compound, space group, theory, result, experiment
ScZrAs₂, P4/mmm, r²SCAN, "electrons per atom (filled shells, Sc 3d) 1.8; band centre from the Fermi level (filled shells, Sc 3d) -3.11 eV; electrons per atom (filled shells, Zr 4d) 3.0; electrons per atom (filled shells, As 4s) 1.5; band centre from the Fermi level (filled shells, As 4s) -11.66 eV; electrons per atom (filled shells, As 4p) 3.9", -
Sr₁₂Cu₆In, Im-3, r²SCAN, colour CIELAB (L*) 80; colour CIELAB (a*) -2; colour CIELAB (b*) 10; colour CIELAB (C*) 10, -
MnPt₄Cu, P2₁/m, r²SCAN, energy of formation -0.4 eV per atom, -
Sc3Pd2Ge4, C2/m, r²SCAN, mean Bader charge (Sc) 1.57 e; mean Bader charge (Pd) -0.80 e; mean Bader charge (Ge) -0.77 e, -
HgCd2Te3, Cc, r2SCAN+rVV10, bulk over shear modulus 3.18; longitudinal sound speed 3.07 km/s; transverse sound speed 1.45 km/s; mean sound speed 1.63 km/s; Debye temperature 149 K; minimum lattice thermal conductivity 0.31 W/(m K), -
BaCu₃Zn, P2₁/m, r²SCAN, nearest neighbours (Cu–Zn) 2.41 Å; nearest neighbours (Cu–Cu) 2.43 Å; nearest neighbours (Ba–Cu) 3.35 Å, -
AgAuS₂, P2₁/c, HSE06, calculated band gap 0.8 eV, -
CoPt₄Be, P4/mmm, r²SCAN, states at the Fermi level 0.58 per eV per atom, -
La₂AuN, Cmcm, r²SCAN, bulk modulus 85 GPa, -
Ti₃NbMn₄, Pmmm, r²SCAN, shear modulus 65.6 GPa; Young's modulus 167 GPa; Poisson ratio 0.28; density 6.90 g/cm³; hydrostatic bulk modulus 125 GPa; universal anisotropy index 0.59, -
SrPuNi₂P₂, P-3m1, r²SCAN, site moments (Pu) 4.65 μB; site moments (Ni) -0.16 μB; site moments (P) -0.05 μB, -
ScMg5Ga6, Immm, r²SCAN, elastic constant (C44) 32.1 GPa; elastic constant (C55) 37.3 GPa; elastic constant (C66) 30.3 GPa, -
dititanium nitride, R-3m, HSE06, calculated band gap 0.0 eV, -
TiZnSn, Cmmm, r²SCAN, states at Fermi level with spin-orbit coupling 0.51 per eV per atom, -
BaPuN₂, P6₃/mmc, r²SCAN, reflectance (450 nm) 26 %; reflectance (550 nm) 26 %; reflectance (633 nm) 32 %; reflectance (650 nm) 33 %, -
YMgZn₂, P6₃/mmc, r²SCAN, width of hyperbolic range 0.00 eV; mean interband ε2 from 800 to 2500 nm 28, -
Ca₈Sb₅P, I-4, r2SCAN+rVV10, states at Fermi level with spin-orbit coupling 0.56 per eV per atom, -
Rb₂AuTaTe₄, Fddd, r2SCAN+rVV10, quadrupole coupling size (Ta) 453 MHz; highest NQR line (Ta) 89.9 MHz; field gradient Vzz (Te) 24.8 ×10²¹ V/m²; field gradient's asymmetry (Te) 0.35, -
La3PTe2, P-3m1, r2SCAN+rVV10, states at the Fermi level 0.46 per eV per atom, -
wurtzite manganese(II) oxide, P6₃mc, r²SCAN, Curie Weiss temperature -1150 K, "MnO (fcc, Fm-3m): Curie-Weiss temperature = -610 K"
Nb₂MoCr, Imma, r²SCAN, nearest neighbours (Nb–Cr) 2.64 Å; nearest neighbours (Mo–Mo) 2.72 Å, -
Cs₂NaSc₃F₁₂, R-3m, r²SCAN, mean Bader basin volume (Cs) 41.8 Å³; mean Bader basin volume (Na) 8.2 Å³; mean Bader basin volume (Sc) 8.0 Å³; mean Bader basin volume (F) 17.2 Å³, -
Ba₄MgRh₂Cu, P-6m2, r2SCAN+rVV10, mean Bader charge (Ba) 0.78 e; mean Bader charge (Mg) 1.11 e; mean Bader charge (Rh) -1.88 e; mean Bader charge (Cu) -0.47 e, -
ZrMn₄Ge₆, Fmm2, r²SCAN, resistivity times mean free path along worst axis 44.6 ×10⁻¹⁶ Ω m², -